{"compound": "trigonal Sc2InY3Al6N12", "space_group": "No. 157", "method": "DFT-PBE", "density [g/cm³]": 4.085, "mean distance to the nearest neighbour [Å]": 1.977, "lattice constant a [Å]": 5.874, "lattice constant c [Å]": 10.90, "mean distance from In to its 4 nearest neighbours [Å]": 2.142, "mean distance from Sc to its 4 nearest neighbours [Å]": 2.082}
{"compound": "rhombohedral SrY2B2O7", "space_group": "No. 155", "method": "DFT-PBEsol", "hole mass (harmonic mean over directions) [m_e]": 3.687}
{"compound": "tetragonal YSc4N5", "space_group": "No. 87", "system": "(110)-oriented surface, 10.2 Å film", "method": "LAK", "remark": "doubtful: it includes the strain energy of another functional's geometry", "surface energy [J/m2]": 2.0}
{"compound": "tetragonal Fe2CoAl", "space_group": "No. 123", "method": "DFT-PBEsol", "energy of formation [eV/atom]": -0.1}
{"compound": "orthorhombic Nb2WMoSe8", "space_group": "No. 25", "system": "neutral tungsten interstitial (W_i), 24-atom cell, from the pure elements", "method": "r²SCAN+rVV10", "defect formation energy [eV]": 2.0}
{"compound": "orthorhombic CoB4", "space_group": "No. 58", "method": "revPBE", "density of states within about 0.2 eV of the Fermi level [states/eV per atom]": 0.434}
{"compound": "monoclinic ZrPt2Se3Te3", "space_group": "No. 8", "method": "r²SCAN+rVV10", "density of states within about 0.2 eV of the Fermi level [states/eV per atom]": 0.171}
{"compound": "BiSbSTe2", "space_group": "R3m", "method": "DFT-HSE06", "computed smallest direct gap [eV]": 0.673}
{"compound": "cubic CsLiCrO4", "space_group": "No. 216", "method": "DFT-r2SCAN", "volume [Å³/atom]": 19}
{"compound": "zinc-blende AlAs", "space_group": "No. 216", "system": "(110)-oriented surface, 22.3 Å film", "method": "PBE+D4", "remark": "doubtful: it includes the strain energy of another functional's geometry", "surface energy [J/m2]": 1.0}
{"compound": "HfIr3Co2RhAs4", "space_group": "Amm2", "method": "DFT-r2SCAN", "density of states within about 0.4 eV of the Fermi level [states/eV per atom]": 0.571}
{"compound": "Si2CGe", "space_group": "Pmn21", "system": "(100) surface, 8.5 Å film", "method": "DFT-PBEsol", "electron affinity [eV]": 4.5}
{"compound": "rhombohedral CdHg3Zn4Se8", "space_group": "No. 160", "method": "Stillinger-Weber (force field)", "volume [Å³/atom]": 25}
{"compound": "rhombohedral Ga3AlP3As", "space_group": "No. 160", "system": "(11-20)-oriented surface, 5.8 Å film", "method": "DFT-PBEsol", "mean distance to the nearest neighbour [Å]": 2.351, "distance between the film's outermost nuclei [Å]": 4.535, "shortest distance between two atoms [Å]": 2.316}
{"compound": "GaAlAsSb", "space_group": "P3m1", "system": "(11-20) surface, 6.3 Å film", "method": "DFT-PBEsol", "surface energy [J/m2]": 0.6}
{"compound": "Y2AlInN4", "space_group": "Pmm2", "method": "DFT-PBEsol", "highest zone-centre vibration of the computed cell [cm⁻¹]": 622.9}
{"compound": "monoclinic Hf2ZrS3Se3", "space_group": "No. 8", "method": "PBE+D3(BJ)", "energy of formation [eV/atom]": -1.5}
{"compound": "monoclinic Sn2Pb2Si4C5Ge3", "space_group": "No. 6", "method": "DFT-r2SCAN", "density [g/cm³]": 6.120, "mean distance to the nearest neighbour [Å]": 2.082, "lattice constant a [Å]": 6.531, "lattice constant b [Å]": 3.508, "lattice constant c [Å]": 12.34, "β of the conventional cell [°]": 90.55}
{"compound": "hcp Re", "system": "neutral monovacancy (Vac_Re), 36-atom cell", "method": "DFT-PBEsol", "density of states within about 0.4 eV of the Fermi level [states/eV per atom]": 0.890}
{"compound": "orthorhombic Ti2TaVGe4Si4", "space_group": "No. 21", "method": "PET-OMat-S (machine-learned potential)", "bulk modulus [GPa]": 142}
{"compound": "triclinic AgMnPO4", "space_group": "No. 2", "method": "DFT-r2SCAN", "largest spin moment on one atom [μB]": 4.563}
{"compound": "L10 CoNi", "system": "(110)-oriented surface, 8.6 Å film", "method": "DFT-PBEsol", "density of states within about 0.2 eV of the Fermi level [states/eV per atom]": 1.328, "spin polarisation near the Fermi level [%]": -77.59, "largest spin moment on one atom [μB]": 1.893}
{"compound": "monoclinic HgMg4ZnS4Se2", "space_group": "No. 8", "method": "PW91", "remark": "doubtful: it includes the strain energy of another functional's geometry", "energy of mixing from HgZn5S4Se2 and HgMg5S4Se2 in the Cm structure [meV/atom]": 9.117}
{"compound": "trigonal CdCl2", "space_group": "No. 164", "method": "SevenNet-0+D3(BJ) (machine-learned potential)", "bulk modulus [GPa]": 18}